Computed values

At the r2SCAN+rVV10 level, the reaction Ru(tmm)(CO)3 → Ru(tmm)(CO)2* + CO* (Ru(tmm)(CO)3 = tricarbonyl(trimethylenemethane)ruthenium) at a full inhibitor layer of 1,2-ethanedithiol (bound by ethanedithiol → C2H5S2* + ½ H2; 3.2 per nm²) on Ru (0001), bare (A = 1.57 nm² per cell) (remark: not checked against measurements; from a constrained structure, not a true saddle; the inhibitors move aside, over an unknown barrier; the top may be a constrained point on the way into the layer) shows a transition-state energy (relative to the separated reactants) of -0.24 eV and a shift of the transition-state energy by the inhibitor (inhibited less uninhibited surface, each at its best site) of 3.70 eV.

At the transition-state theory on rev-vdW-DF2//r2SCAN+rVV10 level, the reaction Hf(NMe2)4 → C8H23HfN4* + H* (by C-H scission; Hf(NMe2)4 = tetrakis(dimethylamido)hafnium) at a full inhibitor layer of (dimethylamino)trimethylsilane (bound by SiMe3(NMe2) → SiC4H12N* + CH3*; 1.1 per nm²) on bare W-terminated WC(0001) (surface cell area 0.88 nm², p = 10 Pa) (remark: not checked against measurements; from a constrained structure, not a true saddle; with estimated vibrations) shows a Arrhenius activation energy of the reaction from the adsorbed state (250 °C) of 0.46 eV, a log10 of the rate constant of the reaction from the adsorbed state in s⁻¹ (250 °C) of 3.9 and a log10 of the reaction probability per collision (250 °C) of -7.8.

At the r2SCAN+rVV10 level, the reaction Cl* + aniline → NHPh* + HCl on chlorinated monoclinic HfO2(-111) surface with 2.3 terminal and 6.9 bridging Cl atoms per nm² (A = 1.31 nm² per cell) (remark: includes the strain of a crowded layer) shows a length of the new N-Hf bond in the product of 2.07 Å.

At the transition-state theory on r2SCAN+rVV10 level, the reaction [C6H5N]H* + SiH2(NEt2)2 → [C6H5N]SiH2(NEt2)* + HNEt2 (SiH2(NEt2)2 = bis(diethylamino)silane) at a full inhibitor layer of aniline (bound by aniline → C6H6N* + ½ H2; 5.4 per nm²), less one molecule per cell, on bare Cu(111) (1.48 nm² cell, gas at 10 Pa) (remark: not checked against measurements; a higher saddle may lie on the way; an unconfirmed saddle; with estimated vibrations) shows a log10 of the prefactor of the reaction from the adsorbed state in s⁻¹ (250 °C) of 12.2 and a log10 of the rate constant of the reaction from the adsorbed state in s⁻¹ (250 °C) of -10.6.

At the transition-state theory on rev-vdW-DF2//r2SCAN+rVV10 level, the reaction Mo(MeCp)(CO)2(NO) → O* + C8H7MoNO2* (Mo(MeCp)(CO)2(NO) = dicarbonyl(methylcyclopentadienyl)(nitrosyl)molybdenum) at a full inhibitor layer of butanethiol (bound by BuSH → C4H9S* + ½ H2; 6.1 per nm²) on W (110), bare (surface cell area 1.48 nm², p = 10 Pa) (remark: not checked against measurements; a structure isn't fully relaxed; from a constrained structure, not a true saddle; the final products' energy is unknown; the inhibitors move aside, over an unknown barrier; with estimated vibrations) shows a log10 of the net rate per site in s⁻¹, ignoring competing reactions (150 °C) of -63.1, a log10 of the net rate per site in s⁻¹, ignoring competing reactions (250 °C) of -52.1 and a log10 of the net rate per site in s⁻¹, ignoring competing reactions (350 °C) of -44.5.

At the HSE06-D3(BJ)//r2SCAN+rVV10 level, HfCl4 adsorbed on a full inhibitor layer of aniline (bound by aniline → aniline*; 0.9 per nm²) on amorphous Al2O3 with 7.2 × 10¹⁴ F atoms/cm² (A = 1.11 nm² per cell) (remark: not checked against measurements; one patch of a glass that a learned potential made; the slab has a lower form) shows a molecular adsorption energy (negative if bound) of -1.47 eV.

At the rev-vdW-DF2//r2SCAN+rVV10 level, (cyclopentadienyl)indium adsorbed on a full inhibitor layer of aniline (bound by aniline → C6H6N* + ½ H2; 4.5 per nm²), less one molecule per cell, on clean (100)-oriented TiN surface (A = 1.78 nm² per cell) (remark: not checked against measurements; its electronic state is in doubt) shows a molecular adsorption energy (negative if bound) of -0.45 eV.

At the transition-state theory on optB88-vdW//r2SCAN+rVV10 level, the reaction C8H18O3P* + H* → C8H18 + HO3P* at a full inhibitor layer of octylphosphonic acid (bound by OctPO3H2 + NH2* → PC8H18O3* + NH3; 4.3 per nm²) on amorphous Si3N4 with 4.3 NH2 and 4.3 NH per nm² (1.16 nm² cell) (remark: r2SCAN+rVV10 missed its lab check on layers' densities and losses; its edge-sharing tetrahedra may be unusually reactive; one patch of a glass that a learned potential made; the slab has a lower form) shows a Arrhenius activation energy of the forward reaction (250 °C) of 2.65 eV and a log10 of the rate constant of the forward reaction in s⁻¹ (250 °C) of -11.9.

According to transition-state theory on r2SCAN+rVV10, the reaction O-[C3H9Si]* + Mo(MeCp)(CO)2(NO) → O-Mo(CO)2(NO)* + [C3H9Si]MeCp (Mo(MeCp)(CO)2(NO) = dicarbonyl(methylcyclopentadienyl)(nitrosyl)molybdenum) at a full inhibitor layer of (dimethylamino)trimethylsilane (bound by SiMe3(NMe2) + H* → SiC3H9* + C2H7N; 2.8 per nm²) on a-SiO2 with an OH site density of 4.1 sites/nm² (surface cell area 1.45 nm², p = 10 Pa) (remark: not checked against measurements; from a constrained structure, not a true saddle; one patch of a glass that a learned potential made; the slab has a lower form; with estimated vibrations) has a log10 of the prefactor of the reaction from the adsorbed state in s⁻¹ (250 °C) of 12.8 and a log10 of the rate constant of the reaction from the adsorbed state in s⁻¹ (250 °C) of -26.9.

According to transition-state theory on r2SCAN+rVV10, the reaction Ru(cymene)(chd) → C16H21Ru* + H* (by C-H scission; Ru(cymene)(chd) = (1,3-cyclohexadiene)(p-cymene)ruthenium) on Mo (110), bare (surface cell area 1.12 nm², p = 10 Pa) (remark: this method missed its lab check on sticking probabilities; assumes that the H is carried off; crowded by its periodic images; the adsorbed molecule has a nearly broken bond) has a log10 of the net rate per site in s⁻¹, ignoring competing reactions (150 °C) of -6.9, a log10 of the net rate per site in s⁻¹, ignoring competing reactions (250 °C) of -3.1, a log10 of the net rate per site in s⁻¹, ignoring competing reactions (350 °C) of -0.6 and a log10 of the net rate per site in s⁻¹, ignoring competing reactions (450 °C) of 1.3.

At the transition-state theory on r2SCAN+rVV10 level, the reaction Si-H* + Si3H8 → Si-SiH2(SiH3)* + SiH4 on H–Si(110) (every top-layer Si singly H-terminated) (surface cell area 1.25 nm², p = 10 Pa) (remark: this method missed its lab check on sticking probabilities; with estimated vibrations) shows a log10 of the net rate per site in s⁻¹, ignoring competing reactions (150 °C) of -25.7, a log10 of the net rate per site in s⁻¹, ignoring competing reactions (250 °C) of -20.9, a log10 of the net rate per site in s⁻¹, ignoring competing reactions (350 °C) of -17.6 and a log10 of the net rate per site in s⁻¹, ignoring competing reactions (450 °C) of -15.2.

According to transition-state theory on rev-vdW-DF2//r2SCAN+rVV10, H2O adsorbed on a full inhibitor layer of bis(dimethylamino)dimethylsilane (bound by SiMe2(NMe2)2 + H* → SiC4H12N* + C2H7N; 2.0 per nm²) on amorphous MoO3 slab with a surface OH density of 4.1 per nm², modeling the native oxide on molybdenum (surface cell area 1.46 nm², p = 10 Pa) (remark: r2SCAN+rVV10 missed its lab check on layers' densities and losses; one patch of a glass that a learned potential made) has a log10 of the equilibrium fractional coverage by the intact molecule, ignoring reactions (250 °C) of -5.7.